Crystal	Symmetry	Case	Functional	Remark	Result
the gas-phase dissociation HfCl2(OMe)2⁺ → HfCl(OMe)2⁺ + Cl	-	-	ωB97M-V//ωB97X-D3(BJ)	not checked against measurements	dissociation energy at 0 K 1.78 eV
the gas-phase ligand exchange IrF6 + Zn(C2H5)2 → Ir(C2H5)F5 + Zn(C2H5)F	-	-	ωB97M-V//ωB97X-D3(BJ)	-	Eckart tunneling factor at the highest transition state (100 °C) 1; Eckart tunneling factor at the highest transition state (200 °C) 1; Eckart tunneling factor at the highest transition state (300 °C) 1; Eckart tunneling factor at the highest transition state (400 °C) 1
amorphous HfO2 surface at a coverage of 6.7 OH per nm²	-	C atom (bonded to 2 H and 2 C; one of 4 alike) of intact adsorbed HexSH, adsorbed at a surface density of 0.84 × 10¹⁴ per cm²	HSE06 ΔSCF on r2SCAN+rVV10 geometries	its lab check passed, but had no case like this; one small patch, and a learned potential made the glass	core-level C 1s binding energy (from the vacuum level of the adsorbate-free surface, calibrated to one measured line) 289.26 eV
a-Al2O3 with a surface OH coverage of 7.2 per nm²	-	MoO2Br2 adsorbed on a full inhibitor layer of aniline (bound by aniline + OH* → C6H6N* + H2O; 4.5 per nm²), supercell area 1.11 nm², p_gas = 10 Pa	transition-state theory on optB88-vdW//r2SCAN+rVV10	not checked against measurements; one patch of a glass that a learned potential made; the slab has a lower form; with estimated vibrations	log10 of the equilibrium fractional coverage by the intact molecule, ignoring reactions (400 °C) -10.9
B in place of one Pt atom 4.6 Å below the Pt(111) surface	-	B relaxes off the site	BEEF-vdW on rescaled rev-vdW-DF2 geometries	the same calculation in rev-vdW-DF2 missed its lab check on pure metals	substitution energy (B taken from gaseous BH3 minus 3/2 H2, Pt returned to solid Pt) -0.90 eV
Co	P6_3/mmc	B hopping between interstitial positions, ferromagnetically ordered	RPBE	this method missed its lab check on diffusivities	migration barrier for diffusion within the (001) plane (without zero-point energy) 0.90 eV; migration barrier for diffusion within the (001) plane (with zero-point energy) 0.86 eV
reaction 3 Ir(CH2CHCH2)3(g) + 5 SiH3N(CH3)2(g) → Ir3Si5(s) + 32/3 CH3CHCH2(g) + 5 HCN(g) + 21/2 H2(g)	-	-	ωB97M-V with measured sublimation enthalpies and rev-vdW-DF2's formation energy of the solid	this method missed its lab check	reaction enthalpy at 298 K -1.11 eV
amorphous In-Ga oxide (In:Ga = 1:5)	-	O atom (bonded to 2 In and 2 Ga; 2.88 Å from the defect) at an O vacancy holding one H (charge -1; as H on metal; the missing O was bonded to 1 In and 2 Ga; nearest metals Ga at 1.9 Å, In at 2.0 Å, Ga at 2.4 Å, Ga at 3.4 Å and Ga at 3.6 Å)	r2SCAN meta-GGA	such values missed their lab check; a learned potential made the glass; metals trap two of the electrons, and in HSE06 such forms are almost never as stable as charge +1	quadrupole coupling C_Q of ¹⁷O -2.59 MHz; field-gradient asymmetry η 0.57
α-cristobalite SiO2(101) surface with 4.9 single silanol groups per nm²	-	band of the torsion of OH bonded to Hf (one mode per cell) at the reacting site before the step Hf-O-H* + HfCl4 → Hf-O-HfCl3* + HCl (earlier: HfCl4 binds at O-H and loses Cl as HCl, then H2O replaces the grafted group's Cl with OH, releasing HCl (three times)), cell covering 1.6 square nanometres	GGA-PBEsol	such values missed their lab check in r2SCAN+rVV10; less sure, as it couples to atoms that were held	harmonic wavenumber 419 cm-1
CO2 adsorption complex on clean Mo(110)	-	molecular adsorption, coverage 0.89 nm⁻²	r2SCAN+rVV10	at best metastable, as a reacted form is lower in r2SCAN+rVV10	deformation energy of the surface 0.28 eV; deformation energy of the adsorbate 5.21 eV; interaction energy of the deformed adsorbate and surface -7.26 eV; nonlocal dispersion term of the adsorption energy -0.27 eV; zero-point energy change on adsorption -0.02 eV; highest harmonic wavenumber of the adsorbate 1067 cm-1
OH-terminated amorphous InGaZnO4 (6.9 OH/nm²)	-	reaction O-H* + O-SiH(NMe2)2* → (O)2SiH(NMe2)* + HNMe2 (later ligand exchange; following O-H* + SiH(NMe2)3 → O-SiH(NMe2)2* + HNMe2; the grafted Si is bonded to one O of the surface), cell cross-section 1.16 nm² parallel to the surface	r2SCAN+rVV10	may be largely strain; one patch of a glass that a learned potential made	zero-point correction to the reaction energy (to the separated products) -0.04 eV
amorphous indium-zinc oxide (1:3 In:Zn)	-	Zn atom (bonded to 4 O; 3.19 Å from the defect) at interstitial H (charge +1; as a hydroxyl; nearest metals Zn at 2.3 Å, In at 2.7 Å, Zn at 2.7 Å, Zn at 2.8 Å and In at 2.8 Å)	HSE06 on r2SCAN geometries	such values missed their lab check; a learned potential made the glass	quadrupole coupling C_Q of ⁶⁷Zn 35.6 MHz
N1 Ti1	Fm-3m	ledge along [011] on the (100)-oriented surface, unreconstructed single-layer step, vicinal (7 -1 1) surface, terrace width 10.4 Å, second most stable edge termination in PBEsol at mid-range chemical potentials, lowest-coordinated atom Ti (CN 3), deficit of 0.5 N atoms per period relative to bulk and terraces	r2SCAN+rVV10 on rescaled PBEsol geometries	this method missed its lab check; a single point with large forces left, so relaxing it would change the energy; run without spin, though a magnetic state lies lower	step formation energy per period (chemical potentials midway between the pure elements' limits) 1470 meV; step formation energy per length (chemical potentials midway between the pure elements' limits) 490.8 meV/Å; step formation energy per period (Ti-rich, at pure Ti's chemical potential) 447 meV; step formation energy per period (N-rich, at pure N's chemical potential) 2492 meV
amorphous phase of In-Ga-Zn-O with 2:1:1 cation stoichiometry	-	In atom (bonded to 5 O; 2.90 Å from the defect) at interstitial H (charge -1; as H on metal; nearest metals Ga at 1.5 Å, In at 2.3 Å, In at 2.9 Å, In at 3.1 Å and In at 3.3 Å)	r2SCAN meta-GGA	such values missed their lab check, which had only other elements; a learned potential made the glass; usually not the lowest form at this charge; includes a lasting rearrangement of the glass	quadrupole coupling C_Q of ¹¹⁵In 217 MHz; field-gradient asymmetry η 0.52
F in place of O at the 180° domain wall on (11-20) in R3c LiNbO3	-	the Y wall, charge +1, defect at (0.625, 0.875, 0.25) of the non-polar parent's rhombohedral cell, one defect per 82 Å² of wall	PBEsol on r2SCAN+rVV10 geometries	not checked against measurements	barrier for the same area of wall without the defect 0.172 eV
Pt1 Si1	Pnma	jump of one matrix silicon atom into an adjacent vacant silicon site, jump vector (-0.5, 0, 0.33) in fractional coordinates, jump length 3.41 Å	LAK + a wind-force scattering model	the same calculation in r2SCAN missed its lab check; the crystal distorts easily, so it may depend on the cell; its sign is often wrong in transition metals	electron-wind coefficient K, the wind's effective charge times the resistivity (negative if pushed along the electron flow) (current along the jump) -48 μΩ cm
reaction Ru(C2H5)Cp(CO)2(g) + 7 (CH3)2NNH2(g) → Ru(s) + 7 CH3NCH2(g) + 7 HCN(g) + 2 CO(g) + 12 H2(g)	-	-	RPBE//rev-vdW-DF2	this method missed its lab check, putting depositions too far uphill	electronic reaction energy 11.58 eV; reaction free energy with each gas at 1 bar (200 °C) -5.79 eV; reaction free energy with each gas at 1 bar (300 °C) -8.67 eV; reaction free energy with each gas at 1 bar (400 °C) -11.58 eV
reaction Sc(Me-amd)Cp2* → Sc(cyclo[CCHCHCHCH])(Me-amd)(Cp)* + H* on Al/Sc-terminated Al3Sc(111)	-	Me-amd: N,N'-dimethylacetamidinate	optB88-vdW//rev-vdW-DF2	the same calculation in rev-vdW-DF2 missed its lab check; a lower path, on which other bonds change too, may exist	activation barrier from the adsorbed reactant 1.06 eV; energy of the transition state relative to the gas-phase reactant -0.26 eV
amorphous phase of In-Ga-Zn-O with 1:1:4 cation stoichiometry	-	O atom (bonded to 1 In and 3 Zn; 2.70 Å from the defect) at interstitial H (charge -1; as a hydroxyl; nearest metals Zn at 2.5 Å, In at 2.5 Å, Zn at 2.6 Å, Zn at 2.6 Å and In at 2.7 Å)	LAK on r2SCAN geometries	such values missed their lab check; a learned potential made the glass; it may ionize in a larger cell; metals trap two of the electrons, and in HSE06 such forms are almost never as stable as charge +1; includes a lasting rearrangement of the glass	quadrupole coupling C_Q of ¹⁷O -1.61 MHz
La3 Sn7	Cmmm	r2SCAN-optimized geometry with lattice parameters a < c < b	r2SCAN + Boltzmann transport with a constant mean free path	this method missed its lab check; the bands' parts of the mean Hall coefficient nearly cancel, so unequal scattering could change even its sign	apparent carrier density from the size of the mean Hall coefficient at 295 K 2.94 ×10²² cm⁻³; Hall mobility at 295 K per nm of mean free path 0.877 cm²/(V s)
wurtzite CdS	-	substitutional C impurity at the S site	DD-RSH-CAM	-	transition level above valence band (+3/+2) 0.84 eV; transition level below conduction band (+3/+2) 1.97 eV; transition level above valence band (+2/0) 1.20 eV; transition level below conduction band (+2/0) 1.61 eV; transition level above valence band (0/-1) 1.68 eV; transition level below conduction band (0/-1) 1.13 eV
Si(110) with a single fluorine atom chemisorbed on each first-layer silicon atom	-	etch step (*Si)(*SiF)SiF2 + HF(g) → (*Si)SiF3 + *SiHF (HF breaking the Si-Si chain bond; once the site has reacted with 1 F2), computational cell spanning 1.25 nm² in the surface plane	r2SCAN+rVV10	its k-points omit Γ, so the gap may be too wide	theoretical gap of the thin slab with its surface states (before the step) 2.02 eV; theoretical gap of the thin slab with its surface states (at the transition state) 2.00 eV; theoretical gap of the thin slab with its surface states (with the products adsorbed) 1.99 eV
H2 as a molecular interstitial in an amorphous oxide with cation composition Ga:Zn = 1:2	-	averaged over sites lining the voids	HISS	a learned potential made the glass; not checked against measurements	lowest single-hop barrier (charge 0, from H2 to one H on metal and a hydroxyl) 0.51 eV; lowest single-hop barrier (charge 0, H2 moves to another place) 0.84 eV
gas-phase ion-pair formation e⁻ + InMe(iBu) → In(iBu)⁺ + CH3⁻ + e⁻	-	-	CCSD(T)//ωB97X-D3(BJ)	not checked against measurements	thermochemical threshold energy at 0 K 7.93 eV